First-principles data

[PBEsol] ZrNiCuZn in F-43m, platinum atom occupying a nickel lattice site, 1 in 8: substitution energy E_sub = -0.9 eV
[SCAN+rVV10] YNbSn in P4/nmm, neutral tin-site vacancy, 24-atom cell, from the pure elements (remark: doubtful: it includes the strain energy of another functional's geometry): E_f = 4.1 eV
[r2SCAN+rVV10] SrGe2As2 in R-3m, 2D slab, 2 layers: cleavage energy Ecl = 0.8 J m-2
[PBEsol+DMFT] MnNi3Zn2 in P-3m1: largest screened d-shell local moment in the paramagnetic phase = 3.454 μ_B, max. instantaneous d moment = 3.611 μ_B
[PBEsol] InGa4P5 (100) in I-4m2, 3.9 Å film: E_vac − E_CBM = 3.8 eV
[HSE06] YZnSn in P63/mmc, arsenic atom occupying a tin lattice site, 1 in 12: DOS within ~0.4 eV of EF = 0.184 states/eV per atom
[mBEEF] La3In2 in Immm: DOS within ~0.2 eV of EF = 0.778 states/eV per atom
[PBEsol] Ca2PdAu in Fm-3m: formation enthalpy = -0.7 eV per atom
[PBEsol] TiTaB3 (001) in Cmcm, 9.2 Å film: calculated bandgap = 0.0 eV
[HSE06] Sc3Ir2Cu in Cmmm, neutral iridium-site vacancy, 24-atom cell: DOS within ~0.4 eV of EF = 0.443 states/eV per atom
[r2SCAN+SOC] Rh2WO6 (001) in P42/mnm, 13.5 Å film: E_vac − E_CBM = 4.2 eV
[r²SCAN] W2Al5 in P4/mbm, (100) surface, 4.6 Å film: γ_surf = 2.1 J m-2
[r²SCAN] Ni2Cu13 in P-1, neutral C interstitial, 30-atom cell: maximum change in position of a host atom = 0.129 Å
[LDA] MgIrP (100) in Pnma, 9.5 Å film (remark: doubtful: it includes the strain energy of another functional's geometry): γ_surf = 1.7 J m-2
[HSE06] Ba2Pd4ZnAs3 in P-4m2, gold atom occupying a palladium lattice site (site 2 of 3), 1 in 16: DOS within ~0.4 eV of EF = 0.363 states/eV per atom
[r²SCAN] Y2Pd3CuGa4 in P-4m2, neutral palladium-site vacancy (5-fold site), 30-atom cell: mean radial shift ⟨Δr⟩ of the defect's first neighbours (negative if inward) = -0.171 Å, maximum change in position of a host atom = 0.197 Å
[LDA] Pb4CdS5 (001) in Immm, 10.3 Å film: electron work function = 4.4 eV
[r²SCAN] In3Ga5N8 in Pm, neutral gallium-site vacancy (site 4 of 5), 32-atom cell: total spin magnetic moment of the cell = 3 μ_B, largest single-site spin moment (m_max) = 0.667 μ_B
[r2SCAN+SOC] VMo3Ge5Si3 in Pm, tin atom occupying a germanium lattice site (site 1 of 5), 1 in 10 (remark: doubtful: it includes the strain energy of another functional's geometry): substitution energy E_sub = 0.7 eV
[PBEsol] Li2PdTeO6 in R3, bromine atom occupying a tellurium lattice site, 1 in 4: total spin magnetic moment of the cell = 1 μ_B, largest single-site spin moment (m_max) = 0.161 μ_B
[r2SCAN+SOC] Li2Ta3N5 in C2/m: DOS within ~0.4 eV of EF = 0.166 states/eV per atom
[optB88-vdW] LaNiGeN (100) in P4/nmm, 7.6 Å film: DOS within ~0.2 eV of EF = 0.528 states/eV per atom
[r²SCAN] YHfCu4 in P4/mmm: cell parameter a = 3.348 Å, length of lattice vector c = 8.607 Å
[PBEsol] Zr2RuPd in P4/mmm: DOS within ~0.4 eV of EF = 0.847 states/eV per atom
[PBEsol] CsCl-type RhZn (110), 6.3 Å film: γ_surf = 2.0 J m-2
[SCAN] SiC, phosphorus atom occupying a silicon lattice site in a sheet, 6.25% P: E_vac − E_CBM = 2.7 eV
[vdW-DF3-opt2] Sb2H8IBr in P4mm: harmonic mean of the directional hole effective masses = 0.554 mₑ, G_VRH = 9.53 GPa, E_Hill = 24.46 GPa, highest phonon frequency at q = 0 for the cell used in the calculation = 1905 cm-1, ΔE_mix vs. P4/nmm SbH4Br and P4/nmm SbH4I = 4.970 meV per atom, polycrystalline Poisson's ratio ν (Hill average) = 0.283
[HSEsol] Y3PtPd2Sn3 (10-10) in P-62m, 12.9 Å film (remark: doubtful: it includes the strain energy of another functional's geometry): γ_surf = 1.5 J m-2
[HSE06+D3(BJ)] VSnS2Se2 in Cm, nitrogen atom occupying a selenium lattice site (next to 1 Sn and 2 V), 1 in 12: total spin magnetic moment of the cell = 5.268 μ_B, largest single-site spin moment (m_max) = 1.463 μ_B
[r²SCAN] Hf3PTe3 in P21/m, neutral hafnium-site vacancy (12-fold site), 28-atom cell: mean radial shift ⟨Δr⟩ of the defect's first neighbours (negative if inward) = -0.044 Å, maximum change in position of a host atom = 0.141 Å
[SOGGA] Y2Rh3Si in P63/mmc: DOS within ~0.4 eV of EF = 0.518 states/eV per atom
[BEEF-vdW] MoCr4 in I4/m, neutral molybdenum-site vacancy, 25-atom cell (remark: doubtful: the average over energy may be far from the value at the Fermi level itself, and can even change the other way): DOS within ~0.4 eV of EF = 0.857 states/eV per atom